Calculated properties

| compound | symmetry | system | theory | remark | result |
|---|---|---|---|---|---|
| Al(dmap)Cl adsorbed on Al/Ni-terminated NiAl(110) | - | dmap: 1-dimethylamino-2-propoxide | r²SCAN+rVV10//rev-vdW-DF2 | the same calculation in rev-vdW-DF2 missed its lab check | formation energy (against Al(s), CH4(g), H2O(g), NH3(g), HCl(g) and H2(g)) 0.21 eV |
| gaseous Si(CH2tBu)F3 | - | name: trifluoro(neopentyl)silane | r²SCAN-D4//ωB97X-D3(BJ) | not checked against measurements | ionization energy without geometry relaxation 10.68 eV; adiabatic ionization energy (cation is a weakly bound complex of fragments) 9.50 eV |
| NH2/NH-terminated β-Si3N4(0001) (6.0 NH2 nm⁻², 6.0 NH nm⁻²) | - | band of the Si-N stretch of NH2 bonded to Si (mixed with the motion of the slab's own bonds; one mode per cell) at the reacting site before the step N-H* + SiMe3Cl → N-SiMe3* + HCl, cell area 1.5 nm² | r²SCAN+rVV10 | such values missed their lab check in r2SCAN+rVV10 | harmonic normal-mode frequency 837 cm^-1; harmonic freq. (deuterated, H → D) 794 cm^-1 |
| Al(CH3)F2(a) → Al(CH3)F(a) + F(a) on the Mo(110) facet | - | - | rev-vdW-DF2 | this method missed its lab check | barrier height from the adsorbed reactant to the transition state 0.56 eV; saddle-point energy with respect to the gaseous reactant -1.24 eV |
| monoclinic hafnium(IV) oxide | P21/c | N_i–Si_Hf pair, charge 0, spin 1/2, about C1 symmetry, nucleus: Hf with 6 O at 2.03 to 2.21 Å and 1 N at 2.32 Å, 2.32 Å from the atom with the most spin | DFT-HSE06 | this charge is never the stable one | integrated spin magnetization in the atom's Voronoi volume -0.001 electrons; atomic d spin population ρd (PAW sphere) -0.003 electrons |
| elemental silicon | - | Pt_Si–Al_Si pair, charge 0, spin 1/2, about C1 symmetry, nucleus: Si with 1 Pt at 2.34 Å and 3 Si at 2.34 to 2.39 Å, 4.02 Å from the atom with the most spin | DFT-HSE06 | the isotropic part lacks core polarization | smallest-magnitude principal value of the ²⁹Si hyperfine tensor -15.9 MHz; middle principal silicon-29 HFC value by magnitude -17.9 MHz; ²⁹Si HF tensor principal value Aii (largest in magnitude) -44.2 MHz |
| amorphous InGaZnO4 | - | O atom (bonded to 1 In, 2 Ga and 1 Zn; to 1 In and 2 Ga without the defect; 3.10 Å from the defect) at an O vacancy holding one H (charge -1; as H on metal; the missing O was bonded to 1 In and 2 Ga; nearest metals Ga at 1.5 Å, Zn at 1.6 Å, Zn at 2.3 Å, Ga at 2.5 Å and Ga at 3.0 Å) | DFT-r2SCAN | such values missed their lab check; a learned potential made the glass; metals trap two of the electrons, and in HSE06 such forms are almost never as stable as charge +1 | ¹⁷O quadrupolar coupling constant C_Q 3.35 MHz; EFG asymmetry parameter η 0.43 |
| adsorbed CH3C(N)NC(CH2)CH2O on Cu(111) | - | - | RPBE//rev-vdW-DF2 | the same calculation in rev-vdW-DF2 missed its lab check | formation energy ΔEf with respect to gaseous CH4, H2O, NH3 and H2 9.63 eV |
| a free-standing (111) film of 5 cation layers cut from polar orthorhombic (Pca21) ZrO2 | - | polar axis c, with 2 H2O taken up on each face per 46 Å² cell | one-shot HSE06 on r²SCAN+rVV10 orbitals and geometries | not checked against measurements; it may have no barrier to the lower form; sensitive to the arrangement of H; only metastable; the k-mesh can miss a band edge | ionization potential of the positively poled surface 6.67 eV; ionisation energy at the polarisation's negative face 7.95 eV; E_vac − E_CBM at the positive polar face 1.96 eV; E_vac − E_CBM at the negative polar face 3.24 eV; calculated band gap Eg (counting any surface states) 4.7 eV |
| the gas-phase reaction HCl + SiH3OSiOSiH3 → SiHCl(OSiH3)2 | - | second reactant: a molecular model of a twofold Si, which is a silylene; surface modeled: silica | transition-state theory with Eckart tunneling on CCSD(T)//ωB97X-D3(BJ) | not checked against measurements | log10 k at 100 °C (high-pressure limit, k in cm³ molecule⁻¹ s⁻¹) -20.2; log10 k at 200 °C (high-pressure limit, k in cm³ molecule⁻¹ s⁻¹) -18.7; log10 k at 300 °C (high-pressure limit, k in cm³ molecule⁻¹ s⁻¹) -17.7; log10 k at 400 °C (high-pressure limit, k in cm³ molecule⁻¹ s⁻¹) -17.0 |
| the gas-phase dissociation Ru(O)H2 → RuH2 + O | - | - | CCSD(T)//ωB97X-D3(BJ) | not checked against measurements; some of this molecule's thresholds have a large triples correction | ΔE_diss(0 K) 5.14 eV |
| homogeneous gas reaction in which Si(OCH3)4 and Al(CH3)3 swap ligands to yield Si(CH3)(OCH3)3 and Al(CH3O)(CH3)2 | - | - | CCSD(T)//ωB97X-D3(BJ) | not checked against measurements | ΔH of reaction at 298 K -28.7 kJ mol⁻¹ |
| In-Ga-O in the amorphous phase (In:Ga at. ratio 1:1) | - | In atom (neighbours O at 2.12, 2.15, 2.18, 2.20, 2.26 and 2.34 Å; nearest metal Ga at 3.05 Å; 4.8 Å from the defect) at an O vacancy (charge +1; the missing O was bonded to 1 In and 2 Ga; nearest metals Ga at 1.7 Å, Ga at 1.8 Å, In at 2.5 Å, In at 3.5 Å and In at 3.8 Å) | LAK on r²SCAN geometries | not checked against measurements; a learned potential made the glass; the isotropic part lacks core polarization; this form is never the stable one in HSE06 | ¹¹⁵In isotropic hyperfine coupling constant 55.5 MHz; ¹¹⁵In hyperfine coupling tensor principal component (smallest in magnitude) 53.4 MHz; principal hyperfine parameter Aii of ¹¹⁵In (second largest in magnitude) 53.9 MHz; A_max(¹¹⁵In) (hyperfine principal value of largest magnitude) 59.1 MHz |
| wurtzite ZnO | P63mc | Co on Zn's site, charge +1, spin 2, about Cs symmetry, nucleus: Co with 4 O at 1.86 to 1.89 Å, part of the defect and with the most spin | DFT-HSE06 | not checked against measurements | cobalt-59 electric quadrupole coupling constant eQV_zz/h 216 MHz; EFG asymmetry parameter η 0.04 |
| transition state for the gas-phase ligand-exchange reaction TiI4 + TiCl4 → TiClI3 + TiCl3I | - | step 2 of 2 on the singlet surface | ωB97X-D3(BJ) | - | Ti–I distance (bond broken in the reaction) 3.22 Å; Ti-I MBO (bond broken on reaction) 0.23; Ti–Cl distance (bond broken in the reaction) 3.18 Å; Ti-Cl MBO (bond broken on reaction) 0.12; r(Ti–Cl) for the bond made in the reaction 2.20 Å; Mayer bond order of the Ti–Cl bond formed in the reaction 1.05 |
| reaction GeHFCl2(g) + e⁻ → GeHFCl⁻(g) + Cl(g) | - | - | CCSD(T)//ωB97X-D3(BJ) | not checked against measurements | thermodynamic threshold (T = 0 K) 1.23 eV |